{"formula": "In2Ga5Sb7", "sg": "Cm", "case": "As substituting for Sb (site 3 of 7), 1 in 21", "xc": "r2SCAN", "a-axis lattice constant [Å]": 7.631, "b-axis lattice constant [Å]": 4.404, "length of lattice vector c [Å]": 25.36, "average distance from the dopant site to its 4 nearest neighbors [Å]": 2.633, "per-atom volume change ΔV/V_0 [%]": -1.290}
{"formula": "CaRu2BSnSi", "sg": "P4mm", "xc": "PET-OMat-S (machine-learned potential)", "mixing energy relative to CaRu2BSi2 and CaRu2BSn2 in the P4/mmm structure [meV/atom]": -28.40}
{"formula": "Sc2Ag3", "sg": "I4/mmm", "case": "neutral Sc vacancy, 25-atom cell, Sc-rich", "xc": "r2SCAN", "E_form [eV]": 2.2}
{"formula": "Ir3Rh", "sg": "No. 123", "case": "copper at the iridium position (next to 12 Ir), site fraction 1/24", "xc": "PBEsol", "substitution energy [eV]": 0.5}
{"formula": "CrNa2O4 (100)", "sg": "No. 121", "case": "film 8.3 angstroms in thickness", "xc": "optPBE-vdW", "ionization energy [eV]": 7.0}
{"formula": "AgBrCl", "case": "neutral silver vacancy in a sheet, simulation box of 36 atoms", "xc": "BEEF-vdW", "remark": "doubtful", "electron work function [eV]": 6.6}
{"formula": "In5Nb2 (100)", "sg": "No. 127", "case": "film 10.0 angstroms in thickness", "xc": "PET-OMAD-S (machine-learned potential)", "E_surf [J m-2]": 1.4}
{"formula": "LaMgNO", "sg": "No. 26", "case": "neutral nitrogen vacancy, simulation box of 32 atoms", "xc": "PBEsol", "total spin moment per cell [Bohr magnetons]": 1, "highest spin moment of any atom [Bohr magnetons]": 0.036}
{"formula": "Ba4S5Sn", "sg": "No. 87", "xc": "vdW-DF2", "calculated E_g [eV]": 1.9}
{"formula": "Y3Sc2", "sg": "R-3m", "case": "neutral Y vacancy (next to 3 Sc and 9 Y), 35-atom cell, Y-rich", "xc": "MACE-MPA-0 (machine-learned potential)", "E_form [eV]": 1.6}
{"formula": "Ta7W5", "sg": "Cmmm", "case": "neutral Ta-on-W antisite (next to 8 Ta), 24-atom cell, W-rich", "xc": "HSE06", "remark": "doubtful: it includes the strain energy of another functional's geometry", "E_form [eV]": 0.5}
{"formula": "Pb5S4Se4Sn3", "sg": "No. 25", "case": "gallium at the tin position (site 3 of 3), site fraction 1/6", "xc": "TM", "remark": "doubtful: it includes the strain energy of another functional's geometry", "substitution energy [eV]": 0.6}
{"formula": "La2IrIn8", "sg": "Cmmm", "case": "Sr substituting for La, 1 in 6", "xc": "r2SCAN+SOC", "density of states within about 0.4 eV of the Fermi energy [states/eV per atom]": 0.388}
{"formula": "O6RuTeTl (11-20)", "sg": "No. 149", "case": "film 7.9 angstroms in thickness", "xc": "HSE06", "total magnetic moment per atom [Bohr magnetons per atom]": 0.0}
{"formula": "Ag2BaBi2", "sg": "No. 67", "xc": "vdW-DF-C09", "density of states within about 0.4 eV of the Fermi energy [states/eV per atom]": 0.306}
{"formula": "LaAg3Zn2", "sg": "P63/mmc", "case": "(10-10) surface, 7.9 Å film", "xc": "r2SCAN", "mean NN distance [Å]": 2.720, "distance between the top and bottom atomic planes of the slab [Å]": 6.772, "shortest interatomic distance d_min [Å]": 2.601}